First-principles data

When the (11-20) face of AlB3As4 [R3m] (d_slab = 3.5 Å) is calculated with r2SCAN, the surface energy is 0.68 J/m².
We ran PET-MAD-S 1.6 (machine-learned potential) on the (11-20) face of Sc2O [P-3m1] (d_slab = 8.0 Å) and found that its surface energy is 1.19 J/m².
We ran HSE06 on the (100) surface of Y3Cu2 [Cmmm] (4.4 Å film) (remark: doubtful: it includes the strain energy of another functional's geometry) and found that its surface energy is 1.09 J/m².
When the (110) face of MgTaRuIr [F-43m] (d_slab = 11.0 Å) is calculated with LDA (remark: doubtful: it includes the strain energy of another functional's geometry), the surface energy is 2.93 J/m².
We ran BEEF-vdW on the (110) surface of Hf3TaNi2 [Fmm2] (4.4 Å film) (remark: doubtful: it includes the strain energy of another functional's geometry) and found that its surface energy is 2.09 J/m².
We ran MS1 on the (10-10) face of hexagonal Laves phase YRu2 (d_slab = 4.5 Å) (remark: doubtful: it includes the strain energy of another functional's geometry) and found that its surface energy is 1.95 J/m².
We ran PBEsol on the (110) face of AuAgIn [I4mm] (d_slab = 11.2 Å) and found that its surface energy is 0.70 J/m².
When the (101) face of MgTaN2 [I41/amd] (d_slab = 11.5 Å) is calculated with HSEsol+SOC (remark: doubtful: it includes the strain energy of another functional's geometry), the surface energy is 2.69 J/m².
We ran WC on the (0001) face of ScPd2In2 [P-3m1] (d_slab = 10.9 Å) (remark: doubtful: it includes the strain energy of another functional's geometry) and found that its surface energy is 1.11 J/m².
When the (10-10) face of GaAl5 [P-3m1] (d_slab = 9.9 Å) is calculated with r2SCAN, the surface energy is 0.97 J/m².
When the (11-20) face of YNi4ZnSn2 [R-3m] (d_slab = 4.2 Å) is calculated with PBEsol, the surface energy is 1.41 J/m².
We ran r2SCAN on the (100) surface of CoNiSi2 [P21] (4.4 Å film) and found that its surface energy is 1.44 J/m².
When the (100) face of MgCe2Ni2 [P4/mbm] (d_slab = 3.7 Å) is calculated with r2SCAN, the surface energy is 1.09 J/m².
We ran PBEsol on the (11-20) surface of Ni2AuSn4 [R-3m] (4.2 Å film) and found that its surface energy is 0.94 J/m².
When the (11-20) face of CoPt3 [R-3m] (d_slab = 4.1 Å) is calculated with optB88-vdW (remark: doubtful: it includes the strain energy of another functional's geometry), the surface energy is 2.37 J/m².
When the (100) surface of La3As2S [Immm] (8.5 Å film) is calculated with LDA (remark: doubtful: it includes the strain energy of another functional's geometry), the surface energy is 1.28 J/m².
We ran HSE06 on the (100) surface of Mg2ZrRh [I4/mmm] (8.6 Å film) (remark: doubtful: it includes the strain energy of another functional's geometry) and found that its surface energy is 1.29 J/m².
When the (010) face of Ti3MoSi4 [Cmc21] (d_slab = 9.9 Å) is calculated with WC (remark: doubtful: it includes the strain energy of another functional's geometry), the surface energy is 2.64 J/m².
When the (110) face of NbRu5Si4 [P4/mmm] (d_slab = 6.2 Å) is calculated with r2SCAN, the surface energy is 2.07 J/m².
We ran HSE12s on the (010) face of Ca3Zn2Si4 [C2/m] (d_slab = 8.2 Å) (remark: doubtful: it includes the strain energy of another functional's geometry) and found that its surface energy is 1.04 J/m².
We ran HSE06 on the (100) surface of CuSn2 [Pnma] (8.0 Å film) (remark: doubtful: it includes the strain energy of another functional's geometry) and found that its surface energy is 0.61 J/m².
We ran r2SCAN+rVV10 on the (010) surface of FeN2 [Pnnm] (4.6 Å film) and found that its surface energy is 1.15 J/m².
We ran HSE06 on the (11-20) face of CoAl3 [P-3m1] (d_slab = 8.4 Å) (remark: doubtful: it includes the strain energy of another functional's geometry) and found that its surface energy is 1.32 J/m².
When the (110) face of tin disulfide [I-42d] (d_slab = 6.1 Å) is calculated with PET-OMat-S (machine-learned potential), the surface energy is 0.30 J/m².
When the (11-20) surface of CoAs2O6 [P-31m] (4.8 Å film) is calculated with HSE06 (remark: not the ground state), the surface energy is 1.13 J/m².
We ran optB88-vdW on the (110) face of Cs2RbAsF6 [Fm-3m] (d_slab = 10.0 Å) (remark: doubtful: it includes the strain energy of another functional's geometry) and found that its surface energy is 0.44 J/m².
We ran HSE06 on the (110) face of L10 TaIr (d_slab = 10.1 Å) (remark: doubtful: it includes the strain energy of another functional's geometry) and found that its surface energy is 3.35 J/m².
We ran WC on the (110) surface of Cs2KNiF6 [Fm-3m] (12.5 Å film) (remark: doubtful: it includes the strain energy of another functional's geometry) and found that its surface energy is 0.34 J/m².
We ran PBEsol on the (100) face of V7Mo2 [C2/m] (d_slab = 9.0 Å) and found that its surface energy is 3.17 J/m².
We ran HSE06 on the (100) surface of LaPdCuSn2 [P4/nmm] (6.7 Å film) (remark: doubtful: it includes the strain energy of another functional's geometry) and found that its surface energy is 1.13 J/m².
We ran HSEsol on the (110) face of Y2CoZn [P4/mmm] (d_slab = 9.6 Å) (remark: doubtful: it includes the strain energy of another functional's geometry) and found that its surface energy is 1.42 J/m².
We ran HSE06 on the (001) face of WAl [P4/nmm] (d_slab = 11.6 Å) (remark: doubtful: it includes the strain energy of another functional's geometry) and found that its surface energy is 1.25 J/m².